First-principles data

DFT-PBE gives a 2D sheet of TaWS2Se2 an average nearest-neighbour interatomic distance of 2.487 Å, a thickness d from the bottommost to the topmost atom of 3.362 Å, a lattice constant a of 3.338 Å, a lattice parameter b of 5.789 Å and an average distance from the Ta site to its 6 nearest neighbors of 2.547 Å.

DFT-PBEsol gives Al4Sr [I4/mmm] (ε_biax = +1.6% in the (100) plane, all other strains zero) an average nearest-neighbour interatomic distance of 2.814 Å, a d_min(Sr–first shell) of 3.411 Å and a longest Sr bond length in the first coordination shell of 3.632 Å.

DFT-PBEsol predicts that PdAs [Cmc21] (fixed NiAs cell) has an average nearest-neighbour interatomic distance of 2.307 Å and an average distance from the Pd site to its 8 nearest neighbors of 2.498 Å.

DFT-r2SCAN predicts that Al3In3N5P [P3m1] (ε_biax = +2.4% in the (0001) plane, all other strains zero) has an average nearest-neighbour interatomic distance of 2.029 Å, a d_min(P–first shell) of 2.433 Å and a longest P bond length in the first coordination shell of 2.597 Å.

DFT-PBEsol predicts that a 2D sheet of PdCoBr4 (fixed CoNiBr4 cell) has an average nearest-neighbour interatomic distance of 2.514 Å, a thickness d from the bottommost to the topmost atom of 2.959 Å and an average distance from the Pd site to its 6 nearest neighbors of 2.584 Å.

DFT-r2SCAN predicts that a 2D sheet of titanium tribromide (TiBr3) has an average nearest-neighbour interatomic distance of 2.583 Å, a thickness d from the bottommost to the topmost atom of 2.977 Å, a lattice constant a of 6.440 Å and an average distance from the Br site to its 2 nearest neighbors of 2.583 Å.

DFT-PBE predicts that ordered InGa0.5Al0.5O3 [P-6m2] (ε_biax = -2.25% in the (0001) plane, all other strains zero) has an average nearest-neighbour interatomic distance of 1.959 Å, a d_min(Ga–first shell) of 1.879 Å and a longest Ga bond length in the first coordination shell of 1.987 Å.

DFT-PBEsol predicts that HfFe2PbO6 [R32] (fixed BaFe2HfO6 cell) has an average nearest-neighbour interatomic distance of 2.002 Å and an average distance from the Pb site to its 12 nearest neighbors of 2.742 Å.

DFT-PBEsol predicts that a 2D sheet of ordered InSbSe0.5Te2.5 has an average nearest-neighbour interatomic distance of 2.876 Å, a thickness d from the bottommost to the topmost atom of 7.251 Å, a lattice constant a of 4.200 Å, a lattice parameter b of 7.103 Å and an average distance from the In site to its 6 nearest neighbors of 2.957 Å.

DFT-PBE predicts that IrMoO5 [Amm2] (+4.5% biaxial strain in the (001) plane, other dimensions held) has an average nearest-neighbour interatomic distance of 1.941 Å, a d_min(O–first shell) of 1.790 Å and a longest O bond length in the first coordination shell of 2.099 Å.

DFT-PBEsol predicts that Nb2TiN3 [P4/mmm] (+2.25% [110]/[001] shear strain) has an average nearest-neighbour interatomic distance of 2.140 Å, a d_min(Ti–first shell) of 2.129 Å and a longest Ti bond length in the first coordination shell of 2.166 Å.

DFT-PBE predicts that NiTiGeSi [Pmn21] (+2.25% [001]/[100] shear strain) has an average nearest-neighbour interatomic distance of 2.430 Å, a d_min(Si–first shell) of 2.347 Å and a longest Si bond length in the first coordination shell of 2.666 Å.

DFT-PBE predicts that Ti3WCN3 [P3m1] (uniaxial [11-20] strain of +1.5%, laterally clamped) has an average nearest-neighbour interatomic distance of 2.138 Å, a d_min(C–first shell) of 2.112 Å and a longest C bond length in the first coordination shell of 2.200 Å.

DFT-PBEsol predicts that ordered Hg0.25Cd0.75S0.5Se0.5 [P3m1] (fixed HgZn3S2Se2 cell) has an average nearest-neighbour interatomic distance of 2.423 Å and an average distance from the Cd site to its 4 nearest neighbors of 2.441 Å.

PBE+D3(BJ) gives WMo3S5Se3 [Pm] (+2.25% shear strain between [010] and [001]) an average nearest-neighbour interatomic distance of 2.430 Å, a d_min(Mo–first shell) of 2.396 Å and a longest Mo bond length in the first coordination shell of 2.531 Å.

DFT-PBE gives a sheet of HgZnBr4 an average nearest-neighbour interatomic distance of 2.516 Å, a thickness d from the bottommost to the topmost atom of 3.171 Å, a lattice constant a of 4.237 Å, a lattice parameter b of 6.740 Å and an average distance from the Br site to its first coordination shell of 2.702 Å.

DFT-PBE predicts that ordered InHf0.5Zr0.5Si [P-3m1] (fixed Mg2HfZrSi2 cell) has an average nearest-neighbour interatomic distance of 2.719 Å and an average distance from the In site to its 3 nearest neighbors of 2.607 Å.

DFT-PBEsol gives Sn3Ca2BaO9 [P4/mmm] (fixed BaSr2Sn3O9 cell) an average nearest-neighbour interatomic distance of 2.200 Å and an average distance from the Ca site to its 12 nearest neighbors of 2.864 Å.

DFT-r2SCAN gives a 2D sheet of GeBi2S4 (fixed GeBi2Se4 cell) an average nearest-neighbour interatomic distance of 2.725 Å, a thickness d from the bottommost to the topmost atom of 9.864 Å and an average distance from the S site to its first coordination shell of 2.889 Å.

DFT-PBEsol gives PbCdS2O6 [Pm] (+3% uniaxial strain along [001], other dimensions held) an average nearest-neighbour interatomic distance of 1.735 Å, a d_min(Cd–first shell) of 2.365 Å and a longest Cd bond length in the first coordination shell of 2.497 Å.

DFT-PBEsol predicts that ordered In0.5Ga0.5P0.5Sb0.5 [R3m] (uniaxial [11-20] strain of +3%, laterally clamped) has an average nearest-neighbour interatomic distance of 2.562 Å, a d_min(Ga–first shell) of 2.518 Å and a longest Ga bond length in the first coordination shell of 2.663 Å.

r2SCAN+D3(BJ) gives ordered MoS1.5Se0.5 [P21/m] (ε_biax = +2.4% in the (001) plane, all other strains zero) an average nearest-neighbour interatomic distance of 2.437 Å, a d_min(Se–first shell) of 2.537 Å and a longest Se bond length in the first coordination shell of 2.541 Å.

DFT-PBEsol predicts that a 2D sheet of SnSrO2 has an average nearest-neighbour interatomic distance of 2.193 Å, a thickness d from the bottommost to the topmost atom of 2.279 Å, a lattice constant a of 4.386 Å, a lattice parameter b of 11.31 Å and an average distance from the Sr site to its 4 nearest neighbors of 2.379 Å.

PBE+D3(BJ) gives ordered W0.5Mo0.5Se2 [P-6m2] (ε_biax = +3% in the (0001) plane, all other strains zero) an average nearest-neighbour interatomic distance of 2.551 Å, a d_min(W–first shell) of 2.554 Å and a longest W bond length in the first coordination shell of 2.554 Å.

DFT-PBEsol predicts that MnPt [P4/mmm] (uniaxial [001] strain of +3%, laterally clamped) (remark: doubtful: the run may have ended in a false, metastable or unconverged electronic or spin state) has an average nearest-neighbour interatomic distance of 2.717 Å, a d_min(Mn–first shell) of 2.717 Å and a longest Mn bond length in the first coordination shell of 2.742 Å.

DFT-PBE predicts that CrTi2N3 [Immm] (+3% [100]/[010] shear strain) has an average nearest-neighbour interatomic distance of 2.080 Å, a d_min(N–first shell) of 2.070 Å and a longest N bond length in the first coordination shell of 2.153 Å.

DFT-PBEsol gives a 2D sheet of GeScSbTe4 an average nearest-neighbour interatomic distance of 2.866 Å, a thickness d from the bottommost to the topmost atom of 11.06 Å, a lattice constant a of 4.086 Å and an average distance from the Sc site to its 6 nearest neighbors of 2.912 Å.

DFT-PBE predicts that a 2D sheet of GeCrTe3 (both in-plane lattice constants changed by +3.6%) has an average nearest-neighbour interatomic distance of 2.648 Å, a thickness d from the bottommost to the topmost atom of 3.323 Å, a d_min(Ge–first shell) of 2.415 Å and a longest Ge bond length in the first coordination shell of 2.671 Å.

DFT-PBE gives a 2D sheet of gold(I) chloride (AuCl) (both in-plane lattice constants changed by +1%) (remark: doubtful) an average nearest-neighbour interatomic distance of 2.361 Å, a thickness d from the bottommost to the topmost atom of 3.561 Å, a d_min(Cl–first shell) of 2.361 Å and a longest Cl bond length in the first coordination shell of 2.361 Å.

DFT-r2SCAN predicts that TaNbC2 [P4/mmm] (+1.5% uniaxial strain along [110], other dimensions held) has an average nearest-neighbour interatomic distance of 2.237 Å, a d_min(C–first shell) of 2.237 Å and a longest C bond length in the first coordination shell of 2.271 Å.

DFT-PBEsol predicts that Li7SbO6 [R3] (+1.2% [1-100]/[11-20] shear strain) has an average nearest-neighbour interatomic distance of 1.920 Å, a d_min(O–first shell) of 1.848 Å and a longest O bond length in the first coordination shell of 2.081 Å.

DFT-PBEsol gives Sc4InN5 [C2/m] (+1.6% uniaxial strain along [001], other dimensions held) an average nearest-neighbour interatomic distance of 2.223 Å, a d_min(In–first shell) of 2.326 Å and a longest In bond length in the first coordination shell of 2.328 Å.